monoclinic HfO₂, interstitial tantalum, total magnetic moment 1 μB for q = +2 and 0 μB for q = +1 by DFT (r2SCAN) (remark: such values missed their lab check) -> Franck–Condon energy EFC in final charge state +2, from the ground-state geometry of initial charge state +1 0.74 eV, Huang–Rhys factor S for relaxation in charge state +2 from the geometry of charge state +1 22, energy of the effective phonon mode at charge +2, 1D configuration coordinate for the +2/+1 transition 25 meV, Franck–Condon energy EFC in final charge state +1, from the ground-state geometry of initial charge state +2 0.69 eV, Huang–Rhys factor S for relaxation in charge state +1 from the geometry of charge state +2 20, energy of the effective phonon mode at charge +1, 1D configuration coordinate for the +2/+1 transition 24 meV